Within r2SCAN meta-GGA, B3CsO7Si (Pna21, no. 33) (remark: signs depend on the cell's orientation) is found to have a d15 coefficient of -5.3 pC/N, a d24 coefficient of -0.8 pC/N, a d31 coefficient of -0.6 pC/N, a d32 coefficient of -0.3 pC/N and a d33 coefficient of 1.1 pC/N.
stannite CuGaS4Zn2 was studied in r2SCAN meta-GGA (remark: signs depend on the cell's orientation), where its d14 coefficient equals -2.3 pC/N and its d36 coefficient equals -2.1 pC/N.
CuZnW2O8 (P1) was studied in r2SCAN and HSE06 (remark: signs depend on the cell's orientation), where its d21 coefficient equals -2.9 pC/N, its d22 coefficient equals 0.7 pC/N, its d23 coefficient equals -3.9 pC/N, its d24 coefficient equals -7.4 pC/N, its d25 coefficient equals -15.4 pC/N and its d26 coefficient equals -2.0 pC/N.
Within r2SCAN+rVV10 and r2SCAN, AsSe3Tl3 (R3m, no. 160) (remark: signs depend on the cell's orientation) is found to have a d15 coefficient of 29.0 pC/N, a d22 coefficient of -1.4 pC/N, a d31 coefficient of -16.5 pC/N and a d33 coefficient of 43.3 pC/N.
Ag2BaS2Se2Si (C2, no. 5) was studied in r2SCAN+rVV10 and r2SCAN (remark: signs depend on the cell's orientation), where its d34 coefficient equals 5.3 pC/N and its d36 coefficient equals 8.9 pC/N.
Within r2SCAN+U and HSE06, MoO6SiV2 (P1, no. 1) (remark: signs depend on the cell's orientation) is found to have a d21 coefficient of -1.9 pC/N, a d22 coefficient of 2.7 pC/N, a d23 coefficient of -0.6 pC/N, a d24 coefficient of 4.6 pC/N, a d25 coefficient of 3.9 pC/N and a d26 coefficient of 0.4 pC/N.
Al3As4Ga (P-43m, no. 215) was studied in r2SCAN meta-GGA (remark: signs depend on the cell's orientation), where its d14 coefficient equals -1.8 pC/N.
Ga2Te3 (I41md) was studied in r2SCAN+rVV10 and r2SCAN (remark: signs depend on the cell's orientation), where its d15 coefficient equals -4.9 pC/N, its d31 coefficient equals -1.3 pC/N and its d33 coefficient equals 0.8 pC/N.
Sr4Zr4O11 (P1) was studied in r2SCAN meta-GGA (remark: signs depend on the cell's orientation), where its d31 coefficient equals 0.8 pC/N, its d32 coefficient equals 3.0 pC/N, its d33 coefficient equals -7.3 pC/N, its d34 coefficient equals -0.6 pC/N, its d35 coefficient equals 0.0 pC/N and its d36 coefficient equals -2.9 pC/N.
HgSe4SnTl2 (I-42m, no. 121) was studied in r2SCAN+rVV10 and r2SCAN (remark: signs depend on the cell's orientation), where its d14 coefficient equals 18.1 pC/N and its d36 coefficient equals 19.6 pC/N.
O5Sc2Ti (Cmc21, no. 36) was studied in r2SCAN meta-GGA (remark: signs depend on the cell's orientation), where its d15 coefficient equals -0.3 pC/N, its d24 coefficient equals 2.3 pC/N, its d31 coefficient equals 0.1 pC/N, its d32 coefficient equals -0.3 pC/N and its d33 coefficient equals 0.0 pC/N.
Cu4HfS4 (I-42m, no. 121) was studied in r2SCAN meta-GGA (remark: signs depend on the cell's orientation), where its d14 coefficient equals -0.1 pC/N and its d36 coefficient equals -2.6 pC/N.